Computed values

CdHg3Te4 (space group P-43m) was studied in Stillinger-Weber (force field), where its energy of mixing from CdTe and HgTe in the F-43m structure equals 0.013 meV/atom.